Simulation summary

| compound | space group | case | functional | remark | substitution energy [eV] |
|---|---|---|---|---|---|
| tetragonal ordered Mg0.5Cd0.25Hg0.25Te | I-4 | Sb_{Te}, 1 in 16 | LDA | doubtful: it includes the strain energy of another functional's geometry | 1.7 |
| monoclinic Mg3Cd4S6Se | Cm | In_{Cd} (site 1 of 4), 1 in 8 | LDA | doubtful: it includes the strain energy of another functional's geometry | 0.9 |
| A15 Mo3Sn | - | Bi_{Sn}, 1 in 8 | LDA | doubtful: it includes the strain energy of another functional's geometry | 1.8 |
| monoclinic AgS2 | Cc | As_{S} (site 4 of 4), 1 in 24 | HSE06 | doubtful: it includes the strain energy of another functional's geometry | 1.4 |
| InGa2B2P5 | R3m | As substituting for P (site 5 of 5), 1 in 15 | PBEsol | - | 0.6 |
| rhombohedral Ga2Al4As5Sb | R3 | B_{Ga} (next to 4 As), 1 in 8 | PET-MAD-S 1.6+D3(BJ) (machine-learned potential) | - | 1.9 |
| PtTe | R-3m | Nb substituting for Pt, 1 in 14 | rVV10 | - | 0.3 |
| Cd5HgS3Se3 | P3m1 | Mn substituting for Cd (site 1 of 5), 1 in 15 | MACE-MPA-0+D3(BJ) (machine-learned potential) | - | 0.1 |
| tetragonal VIr | - | Mo_{Ir}, 1 in 16 | r²SCAN+SOC | - | 1.3 |
| monoclinic ordered In0.5Ga0.5N | Cm | O_{N} (site 8 of 8), 1 in 16 | PBEsol | - | -1.7 |
| orthorhombic ordered Mg0.75Zn0.25O | Imm2 | Cd_{Zn}, 1 in 4 | LDA | doubtful: it includes the strain energy of another functional's geometry | 1.4 |
| orthorhombic MgB4 (magnesium tetraboride) | Pnma | Br_{B} (5-fold site), 1 in 32 | r²SCAN | - | 5.4 |
| trigonal ordered HfSe1.8Te0.2 | P3m1 | Sb_{Se} (site 1 of 9), 1 in 27 | HSE06+D3(BJ) | doubtful: it includes the strain energy of another functional's geometry | 3.1 |
| Pd12AgSn3 | P4/mmm | Cd substituting for Sn (site 1 of 2), 1 in 6 | PET-OMAD-S (machine-learned potential) | - | 1.1 |
| 1T-TiTe2 | P-3m1 | Zr substituting for Ti, 1 in 9 | HSE06+D3(BJ) | - | -0.5 |
| tetragonal AgIn5Te8 | P-42m | Sb_{Te} (next to 1 Ag and 2 In), 1 in 16 | PET-MAD-S 1.6+D3(BJ) (machine-learned potential) | - | 1.2 |
| Pb5SSe2Te2 | Fmm2 | Sb substituting for Te (site 1 of 2), 1 in 6 | r²SCAN | - | 1.3 |
| pyrite-type SnO2 | Pa-3 | Lu substituting for Sn, 1 in 8 | LDA | doubtful: it includes the strain energy of another functional's geometry | -2.9 |
| In7NP6 | Cm | Si substituting for In (site 3 of 7), 1 in 21 | r²SCAN | doubtful | 0.7 |
| Mg3CdO4 | Cmmm | In substituting for Cd, 1 in 4 | r²SCAN | - | 1.1 |
| monoclinic SrCaAuN | P2_1/m | Ba_{Ca}, 1 in 8 | WC | doubtful: it includes the strain energy of another functional's geometry | 1.2 |
| orthorhombic Hf2Zn3Al3 | Pmmm | Ga_{Zn} (next to 4 Al, 4 Hf and 4 Zn), 1 in 12 | PET-OMat-S (machine-learned potential) | - | -0.3 |
| alpha-GeTe | R3m | Au substituting for Ge, 1 in 16 | MACE-MPA-0 (machine-learned potential) | - | 0.3 |
| monoclinic ordered Ge0.375Si0.625 | P2/m | P_{Si} (site 3 of 5), 1 in 20 | optB88-vdW | doubtful: it includes the strain energy of another functional's geometry | 0.4 |